When SrB6 (Pm-3m, no. 221) is calculated with r2SCAN, the average phonon frequency of the Sr atoms is 122 1/cm and the average phonon frequency of the B atoms is 696 1/cm. When Mg2MnO4 (P4122) is calculated with r2SCAN+U, the average phonon frequency of the Mg atoms is 349 1/cm, the average phonon frequency of the Mn atoms is 352 1/cm and the average phonon frequency of the O atoms is 480 1/cm.